Simulation summary

Crystal & Symmetry & Case & Method & Remark & Maximum potential energy along the trajectory relative to the perfect crystal [eV] \\
\hline
Si & Fd-3m & recoiling Si atom, bonded to 4 Si, 144-atom cell at 0 K, kicked along [-0.33 -0.95 -1], 49° from pointing at a bonded neighbour, on a line that passes 0.9 Å from the Si atom 3.7 Å ahead, one trajectory after a recoil of 11.9 eV & HSE06 on r2SCAN geometries & not checked against measurements & 11.35 \\